Calculated properties

IrNbSr (P4/nmm, tetragonal), point defect Hf_Nb, 1 in 8
functional: OFR2
electronic density of states near the Fermi level (within about 0.4 eV): 0.818 states/eV per atom

IrAg2CuAl4 (P3m1), Au substituting for Ir, 1 in 4
functional: HSE
electronic density of states near the Fermi level (within about 0.4 eV): 0.182 states/eV per atom

AgSn₅(100) surface (Cmmm, orthorhombic), 5.0 Å film
functional: r²SCAN
electronic density of states near the Fermi level (within about 0.2 eV): 0.384 states/eV per atom

Pt₄Rh₇Ru (P3̄m1, trigonal), point defect Au_Rh (site 4 of 4), 14.3% Au
functional: PBEsol+DMFT
largest lasting magnetic moment of any d shell in the paramagnetic regime: 0.243 μB
highest instantaneous on-site magnetic moment of the d electrons: 1.613 μB

langasite-type Ga₅La₃O₁₄Sn, point defect Ge_Ga (site 2 of 2), 1 in 10
functional: r²SCAN
unit-cell parameter a: 8.310 angstrom
c: 5.174 angstrom
avg. dopant–NN distance (4 neighbors): 1.777 angstrom
ΔV_atom/V_atom: 0.685 %

BaNiCu2 (R3m), (11-20) surface, 6.3 Å film
functional: HSE
electronic density of states near the Fermi level (within about 0.2 eV): 0.427 states/eV per atom

Hf₃MnN (Cmcm, orthorhombic)
functional: PET-OMat-S (machine-learned potential)
mean atomic volume: 15.7 Å³ per atom

AlNb₅(010) surface (Cmmm, orthorhombic), 13.6 Å film
functional: r²SCAN
mean nearest-neighbor separation: 2.781 angstrom
z_max − z_min of the slab's atomic positions: 11.24 angstrom
separation of the closest pair of atoms: 2.714 angstrom

CaSeTeY (R3m, rhombohedral)
functional: PET-OMAD-S (machine-learned potential)
E_f: -1.71 eV/atom

C11b PdTi₂
functional: BEEF-vdW
electronic density of states near the Fermi level (within about 0.4 eV): 0.833 states/eV per atom

AsSSc(100) surface (P4/nmm, tetragonal), 9.1 Å film
functional: r²SCAN
work function Φ: 5.03 eV

BaIrO₆Sb(112̄0) surface (P312, trigonal), 10.6 Å film
functional: r2SCAN+D3(BJ)
ionization potential: 5.46 eV